{"compound": "ZnAuAg3", "space_group": "Cm", "method": "WC", "remark": "doubtful: it includes the strain energy of another functional's geometry", "ΔE_mix vs. C2/m Au2Ag3 and C2/m Zn2Ag3 [meV per atom]": -19.66}